{"compound": "BaAl2Sn3", "space_group": "P6/mmm", "system": "on the lattice of BaGa2Sn3", "method": "GGA-PBEsol", "Drude plasma energy ħω_p averaged over directions [eV]": 6.736, "ab-plane unscreened plasma frequency [eV]": 5.690, "Drude ħω_p (c-axis component) [eV]": 8.447, "direction-averaged ρλ [10⁻¹⁶ Ω m²]": 11.08, "basal-plane resistivity scaling figure of merit (ρ_0λ) [10⁻¹⁶ Ω m²]": 14.56, "out-of-plane (c-axis) ρλ product [10⁻¹⁶ Ω m²]": 7.497}
{"compound": "Y₃GaN", "space_group": "Pm3̄m", "method": "GGA-PBEsol", "Drude plasma energy ħω_p averaged over directions [eV]": 3.272, "direction-averaged ρλ [10⁻¹⁶ Ω m²]": 22.17, "Poisson's ratio (Hill)": 0.204, "speed of sound (longitudinal, polycrystalline) [km s⁻¹]": 5.829, "shear sound speed (polycrystalline) [km s⁻¹]": 3.554, "θ_D from elastic constants [K]": 425.9}
{"compound": "Zr₂AuGa", "space_group": "I4/mmm", "method": "GGA-PBEsol", "remark": "doubtful", "Drude plasma energy ħω_p averaged over directions [eV]": 5.415, "ab-plane unscreened plasma frequency [eV]": 5.953}
{"compound": "W4Ag", "space_group": "I4/m", "method": "r²SCAN", "Drude plasma energy ħω_p averaged over directions [eV]": 4.604, "ab-plane unscreened plasma frequency [eV]": 4.268, "Drude ħω_p (c-axis component) [eV]": 5.211, "direction-averaged ρλ [10⁻¹⁶ Ω m²]": 10.59, "basal-plane resistivity scaling figure of merit (ρ_0λ) [10⁻¹⁶ Ω m²]": 12.40, "out-of-plane (c-axis) ρλ product [10⁻¹⁶ Ω m²]": 8.194}
{"compound": "Ru₂Ni", "space_group": "C2/c", "method": "GGA-PBEsol", "remark": "doubtful", "Drude plasma energy ħω_p averaged over directions [eV]": 3.897}
{"compound": "Mg₂Cu₃Sb", "space_group": "P3̄m1", "method": "GGA-PBEsol", "Drude plasma energy ħω_p averaged over directions [eV]": 6.045, "ab-plane unscreened plasma frequency [eV]": 5.814, "Drude ħω_p (c-axis component) [eV]": 6.481, "direction-averaged ρλ [10⁻¹⁶ Ω m²]": 11.92, "basal-plane resistivity scaling figure of merit (ρ_0λ) [10⁻¹⁶ Ω m²]": 12.49, "out-of-plane (c-axis) ρλ product [10⁻¹⁶ Ω m²]": 10.93}
{"compound": "C15 NaPt2", "space_group": "Fd-3m", "method": "r²SCAN", "Drude plasma energy ħω_p averaged over directions [eV]": 5.554, "direction-averaged ρλ [10⁻¹⁶ Ω m²]": 12.99}
{"compound": "ZrCu₄Al", "space_group": "F4̄3m", "method": "GGA-PBEsol", "Drude plasma energy ħω_p averaged over directions [eV]": 3.825, "direction-averaged ρλ [10⁻¹⁶ Ω m²]": 12.87, "Poisson's ratio (Hill)": 0.354, "speed of sound (longitudinal, polycrystalline) [km s⁻¹]": 5.336, "shear sound speed (polycrystalline) [km s⁻¹]": 2.536, "θ_D from elastic constants [K]": 356.1}
{"compound": "TiVGe", "space_group": "Pmm2", "method": "GGA-PBEsol", "remark": "doubtful", "Drude plasma energy ħω_p averaged over directions [eV]": 3.464}
{"compound": "Y₂Pt₂Te", "space_group": "P6̄m2", "system": "with the lattice vectors of Y₂Ni₂Te", "method": "GGA-PBEsol", "remark": "doubtful: two programs disagree under PBEsol", "Drude plasma energy ħω_p averaged over directions [eV]": 1.630}
{"compound": "RbSrMg₄", "space_group": "F4̄3m", "method": "r²SCAN", "Drude plasma energy ħω_p averaged over directions [eV]": 4.150, "direction-averaged ρλ [10⁻¹⁶ Ω m²]": 16.32}
{"compound": "TaIr₂In", "space_group": "I4/mmm", "method": "GGA-PBEsol", "remark": "doubtful", "Drude plasma energy ħω_p averaged over directions [eV]": 3.091, "ab-plane unscreened plasma frequency [eV]": 1.970, "direction-averaged ρλ [10⁻¹⁶ Ω m²]": 28.20, "basal-plane resistivity scaling figure of merit (ρ_0λ) [10⁻¹⁶ Ω m²]": 50.15}
{"compound": "CuAuSn", "space_group": "I4mm", "method": "r²SCAN", "Drude plasma energy ħω_p averaged over directions [eV]": 7.468, "ab-plane unscreened plasma frequency [eV]": 8.009, "Drude ħω_p (c-axis component) [eV]": 6.246, "direction-averaged ρλ [10⁻¹⁶ Ω m²]": 10.88, "basal-plane resistivity scaling figure of merit (ρ_0λ) [10⁻¹⁶ Ω m²]": 9.640, "out-of-plane (c-axis) ρλ product [10⁻¹⁶ Ω m²]": 14.65}
{"compound": "Sr₂CaInO", "space_group": "P4/mmm", "method": "r²SCAN", "Drude plasma energy ħω_p averaged over directions [eV]": 3.081, "ab-plane unscreened plasma frequency [eV]": 2.541, "Drude ħω_p (c-axis component) [eV]": 3.945, "direction-averaged ρλ [10⁻¹⁶ Ω m²]": 27.14, "basal-plane resistivity scaling figure of merit (ρ_0λ) [10⁻¹⁶ Ω m²]": 41.06, "out-of-plane (c-axis) ρλ product [10⁻¹⁶ Ω m²]": 16.17}
{"compound": "BaLaCu4", "space_group": "P6/mmm", "method": "r²SCAN", "Drude plasma energy ħω_p averaged over directions [eV]": 4.012, "ab-plane unscreened plasma frequency [eV]": 4.577, "Drude ħω_p (c-axis component) [eV]": 2.526, "direction-averaged ρλ [10⁻¹⁶ Ω m²]": 16.44, "basal-plane resistivity scaling figure of merit (ρ_0λ) [10⁻¹⁶ Ω m²]": 13.43, "out-of-plane (c-axis) ρλ product [10⁻¹⁶ Ω m²]": 29.85}
{"compound": "In2GaTe2Se", "space_group": "P-3m1", "system": "+3% biaxial strain in the (11-20) plane, other dimensions held", "method": "GGA-PBEsol", "Drude plasma energy ħω_p averaged over directions [eV]": 5.967, "direction-averaged ρλ [10⁻¹⁶ Ω m²]": 12.63, "ΔE vs. the undeformed cell [meV per atom]": 16.00, "mean biaxial stress (tension positive) [GPa]": 3.104}